Calculated properties

crystal & space group & theory & B_0 [GPa] \\
\hline
Cu3Au-type Ni₃Sn & - & SevenNet-0 (machine-learned potential) & 172 \\
Re5In & Cmmm & SevenNet-l3i5 (machine-learned potential) & 265 \\